Simulation summary

Task: estimate the r2SCAN+rVV10 result for anticotunnite Cs2S.
Answer: net magnetic moment μ 0.00 μB/atom

Task: estimate the DFT-r2SCAN result for monoclinic Ga3SeS2 (#12).
Answer: net magnetic moment μ 0.00 μB/atom

Q: What does DFT-r2SCAN give for tetragonal FeEu2N2H2 (#139)?
A: The net magnetic moment μ is 2.28 μB/atom.

Task: estimate the r2SCAN+rVV10 result for tetragonal Ni5Ta3Se (#129).
Answer: net magnetic moment μ 0.00 μB/atom

Q: What does DFT-r2SCAN give for triclinic Mn2Pa3 (#2)?
A: The net magnetic moment μ is 0.26 μB/atom.

Task: estimate the DFT-HSE06 result for rhombohedral KAlS2O8 (#148).
Answer: net magnetic moment μ 0.00 μB/atom

Task: estimate the DFT-HSE06 result for SrTa2O6 (Pnma).
Answer: net magnetic moment μ 0.00 μB/atom

Task: estimate the r2SCAN+U result for V2Tc2O9 (C2/m).
Answer: net magnetic moment μ 0.00 μB/atom

Q: What does DFT-PBE give for Ti3V2P3 (P63/mcm)?
A: The net magnetic moment μ is 0.00 μB/atom.

Task: estimate the r2SCAN+rVV10 result for rhombohedral PtAgCl6 (#148).
Answer: net magnetic moment μ 0.12 μB/atom

Task: estimate the r2SCAN+rVV10 result for rhombohedral Sn2Cs2Se2S3 (#146).
Answer: net magnetic moment μ 0.00 μB/atom

Task: estimate the r2SCAN+U result for triclinic Mo2CrO5 (#2) (remark: the magnetic order is undecided).
Answer: net magnetic moment μ 0.25 μB/atom